DFT results

## RuO2(110)–ML WSSe (S side down) interface
r²SCAN+rVV10 results
unrelaxed work of adhesion: 0.401 J/m²
sheet-to-surface distance: 2.372 angstrom
contact work function: 5.458 eV
vacuum level with the sheet relative to that without it: -0.750 eV

## ScB12(110)/Rb2SnCl6(110) stack
r²SCAN+rVV10 results
remark: this method failed a lab check: work of separation
interfacial work of separation: 1.23 J/m²

## ZnGa2O4(100)/RuAl(100) stack
r²SCAN+rVV10 results
remark: an idealized interface; this method failed its lab check
inverse areal capacitance of the interface with ions free to relax: -0.9 m²/F
static EOT adder with relaxed ions: -0.3 angstrom

## LaC2 on β-Ga2O3(100)
r²SCAN with HSE06 band edges results
remark: this method failed its lab check
n-type SBH: 0.04 eV
p-type SBH: 4.14 eV

## PdCoO2(01-12)/BP(111)B stack
r²SCAN+rVV10 with HSE06 band edges results
remark: this method failed a lab check: a barrier's change between two metals on one substrate
n-type SBH: 1.45 eV
p-type SBH: 0.51 eV

## TlBr(110)/InGaO3(11-20) stack
r²SCAN+rVV10 results
interfacial work of separation: 0.74 J/m²
smallest cross-interface atomic separation: 2.54 angstrom
interface dipole barrier: -0.05 eV

## YCu2 on diamond(001)
r2SCAN meta-GGA results
γ_int: 3.27 J/m²

## film of crystalline Pt on amorphous ZrO2, with 4.5 O/nm² at the interface
r2SCAN meta-GGA results
remark: a learned potential made the glass
vacuum work function of the electrode cleaved from the insulator: 6.645 eV
unrelaxed W_sep: 2.254 J/m²